DFT results

Calculations on ordered Mg$_{0.75}$Zn$_{0.25}$Au [P4/mmm] with DFT (r2SCAN) yield a lattice constant a of 3.264 Å, a lattice constant c of 12.76 Å, a density of 11.31 g/cm³, a mean distance to the nearest neighbour of 2.796 Å and a shortest distance between two atoms of 2.749 Å. With DFT (r2SCAN), we obtain for Hf2Ti2N3 [P-1] a lattice constant a of 3.137 Å, a lattice constant b of 5.269 Å and a lattice constant c of 5.505 Å.